WC run on LaYNb₂O₈ in C2 finished: m_e* = 1.23 m_0
HSE06@PBE run on Te6O11Br2 in Cmcm, +4.5% shear strain between [001] and [010] finished: calculated minimum direct energy gap = 3.635 eV
SevenNet-0 (machine-learned potential) run on FeBiCl in Pmn21 (remark: doubtful: it relaxed to a cell whose proportions differ from the given one's by over 8%) finished: bulk modulus K = 24 GPa
HSE06@PBE run on ordered Mo₀.₇₅W₀.₂₅S₁.₂₅Se₀.₇₅ in P3m1, (0001) in-plane biaxial strain of +1.6% finished: calculated minimum direct energy gap = 1.812 eV
SevenNet-0+D3(BJ) (machine-learned potential) run on Re₃Te₂Se₂Br, two-dimensional (2D) nanosheet, biaxial in-plane strain ε = +1.5% finished: elastic strain energy = 2.466 meV atom⁻¹, average in-plane stress (tensile positive) = 0.903 N/m
LDA run on Ca3F2Br4 in I4/mmm finished: calculated minimum direct energy gap = 3.831 eV
PBE run on sinoite (disilicon dinitride oxide) finished: hole effective mass m_h* harmonically averaged over directions = 2.328 m_0
PET-MAD-S 1.6 (machine-learned potential) run on HfZrTaO₆ in P3m1, +2.25% shear, axes [112̄0] and [0001] finished: elastic strain energy = 3.192 meV atom⁻¹, shear component of the stress tensor = 4.284 GPa
PET-OMat-S (machine-learned potential) run on ordered W₀.₅Mo₀.₅O₃ in Fm3̄m, (001) in-plane biaxial strain of +2% finished: cell volume per atom = 14.6 Å3/atom
SevenNet-l3i5 (machine-learned potential) run on Rb2BiPb3 in R-3m finished: bulk modulus K = 25 GPa
PBE run on AlB2-type ZrB2 in P6/mmm, -3.6% biaxial strain in the (0001) plane, other dimensions held finished: average nearest-neighbor distance = 2.008 angstrom, distance from boron to the closest atom in its first coordination shell = 1.763 angstrom, distance from B to its farthest first-shell neighbor = 1.763 angstrom
SevenNet-0 (machine-learned potential) run on ordered Sn₀.₂₅Si₀.₇₅O₂ in C2 finished: G_Hill = 24.60 GPa, Hill-averaged Young's modulus = 43.61 GPa